Computed values

Compound & Symmetry & System & Functional & Remark & Result \\
\hline
wurtzite GaN & - & C_N-F_N pair & HSE06 & - & transition level above valence band (+2/+1) 0.05 eV; transition level below conduction band (+2/+1) 3.15 eV; transition level above valence band (+1/-1) 3.04 eV; transition level below conduction band (+1/-1) 0.16 eV \\
ordered CdTe₀.₂₅Se₀.₇₅ & Pmm2, no. 25 & V_Te & DD-RSH-CAM & further charges may be stable & transition level above valence band (+2/0) 1.21 eV; transition level below conduction band (+2/0) 0.49 eV \\
CaTe2 & Pa-3 & Se on Te's site, in the growth that favours it most & r2SCAN+rVV10 with HSE06 band edges & further charges may be stable & formation energy with Fermi level in mid gap 0.46 eV \\
Sb₃SeI₇ & P3m1, no. 156 & - & HSE06 & - & theoretical layer band gap 2.09 eV \\
LaTi0.25Sc0.75O3 & Pnma & random alloy & r2SCAN+U & - & mixing energy 2.4 meV/atom; interaction parameter 0.065 eV per shared site; net spin moment 0.00 μB/atom; density 5.88 g/cm³; volume above Vegard's law 0.0 % \\
MnGeTe₄ & P2/m, no. 10 & - & r2SCAN+rVV10 & - & layer net moment 2.67 μB per formula unit; layer thickness between outermost nuclei 3.26 Å; layer spacing in the crystal 6.29 Å; shortest contact between layers 3.68 Å \\
Sr2SnSbAs & P21/m & (100) surface, ending in SnSb over Sr & r2SCAN+rVV10 & - & outer atoms move out from slab middle (Sn) 0.10 Å; outer atoms move out from slab middle (Sb) -0.17 Å \\
FeSeS & Pmn2₁, no. 31 & (010) facet, outermost layer Se, subsurface Fe, from the bulk band edges & HSE06 & - & ionization potential 5.36 eV \\